crystal, symmetry, method, result
orthorhombic LiTlCe₂S₄, "Cmcm, No. 63", HSE06, calculated Eg (direct) 2.66 eV
tetragonal K₄UO₂(PO₄)₂, "P4₂/nmc, No. 137", r²SCAN, C11 136 GPa; C12 25.4 GPa; C13 26.9 GPa; C33 72.6 GPa; C44 22.8 GPa; C66 14.0 GPa